DFT results

According to PBEsol, Ga2Li3 in R-3m (shear strain of +5.4% between the [0001] and [11-20] directions) has a mean distance to the nearest neighbour of 2.597 Å, a shortest distance from Li to its first shell of neighbours of 2.590 Å and a longest distance from Li to its first shell of neighbours of 3.216 Å.